DFT results

With GAM, we obtain for WSe3 [Im-3] (-3% biaxial strain in the (001) plane) a lowest ω_opt(Γ) (< 0 if imaginary) of 53.89 cm^-1. With MACE-MPA-0 (machine-learned potential), we obtain for SnPb3Se2Te2 [Fmm2] a lowest ω_opt(Γ) (< 0 if imaginary) of -30.83 cm^-1. With r2SCAN, we obtain for hexagonal ordered Si0.5Sn0.5 [P-6m2] (at 2 GPa) a lowest ω_opt(Γ) (< 0 if imaginary) of 47.64 cm^-1, a mean phonon thermal conductivity κ_ph at a temperature of 300 K of 63.27 W/(m K), a lattice thermal conductivity perpendicular to the c axis at room temperature of 70.20 W/(m K), a phonon thermal conductivity along the c-axis at room temperature of 49.40 W/(m K) and a lattice thermal conductivity (κ_xx + κ_yy + κ_zz)/3 at room temperature with one isotope per element of 74.37 W/(m K). With MACE-MPA-0 (machine-learned potential), we obtain for tetragonal MgHfZn [P4/nmm] (remark: doubtful: it relaxed to a cell whose proportions differ from the given one's by over 8%) a lowest ω_opt(Γ) (< 0 if imaginary) of 76.60 cm^-1. With r2SCAN, we obtain for cubic Sn2C [Fm-3m] a lowest ω_opt(Γ) (< 0 if imaginary) of -148.7 cm^-1. With r2SCAN, we obtain for orthorhombic silver arsenide [Pmmn] a lowest ω_opt(Γ) (< 0 if imaginary) of 37.21 cm^-1. Calculations on trigonal CaInCrF6 [P312] with SevenNet-l3i5 (machine-learned potential) yield a lowest ω_opt(Γ) (< 0 if imaginary) of 54.36 cm^-1. With SevenNet-0 (machine-learned potential), we obtain for monoclinic ordered GaP0.4As0.6 [C2] a lowest ω_opt(Γ) (< 0 if imaginary) of 91.70 cm^-1. With PET-MAD-S 1.6 (machine-learned potential), we obtain for monoclinic Al4Se3Po2 [C2/m] a lowest ω_opt(Γ) (< 0 if imaginary) of 32.85 cm^-1. With r2SCAN, we obtain for LaPdZnGe2 [I-4m2] a lowest ω_opt(Γ) (< 0 if imaginary) of 32.49 cm^-1. With r2SCAN, we obtain for tetragonal strontium selenate [I41/a] ((001) plane strained biaxially by -0.75%) a lowest ω_opt(Γ) (< 0 if imaginary) of 103.4 cm^-1, a mean electronic dielectric constant ε_∞ of 2.966, a direction-averaged n(0) of 1.722 and an extraordinary minus ordinary refractive index of -0.013. With CHGNet 0.3.0 (machine-learned potential), we obtain for trigonal RbNiBiF6 [P3] a lowest ω_opt(Γ) (< 0 if imaginary) of 55.88 cm^-1. With r2SCAN, we obtain for CoAlSb [F-43m] a lowest ω_opt(Γ) (< 0 if imaginary) of 224.2 cm^-1. Calculations on Hf4Ru [I4/m] with PBEsol yield a lowest ω_opt(Γ) (< 0 if imaginary) of 61.43 cm^-1. With HSE06, we obtain for trigonal VWP2 [P-3m1] a lowest ω_opt(Γ) (< 0 if imaginary) of 206.0 cm^-1. Calculations on Zn3SSe2 [P31m] with PBEsol yield a lowest ω_opt(Γ) (< 0 if imaginary) of 56.46 cm^-1, a mean phonon thermal conductivity κ_ph at a temperature of 300 K of 13.90 W/(m K), a lattice thermal conductivity perpendicular to the c axis at room temperature of 14.19 W/(m K), a phonon thermal conductivity along the c-axis at room temperature of 13.32 W/(m K) and a lattice thermal conductivity (κ_xx + κ_yy + κ_zz)/3 at room temperature with one isotope per element of 14.43 W/(m K).